AsS₂ [P2₁]
functional: AMSET without the carriers' screening of phonons (r2SCAN's bands fitted to HSE06's, with spin-orbit coupling)
POP share of the total electron scattering rate at 600 K (pure crystal): 92 %
thermoelectric power factor (PF) anisotropy ratio, best/worst axis, with electron doping optimised for the best axis (AMSET, T = 600 K): 25.2
maximum n-type power factor along the best axis at 600 K (AMSET): 27.8 μW/(cm K²)
electrical conductivity σ calculated with AMSET for 10¹⁹ cm⁻³ electron doping at 600 K: 19 S/cm
μn from AMSET at 600 K and 10¹⁹ electrons/cm³: 12 cm² V⁻¹ s⁻¹

Cu2Ga2Se3S [C2]
functional: DFT-HSE06
formation energy per atom: -0.7 eV per atom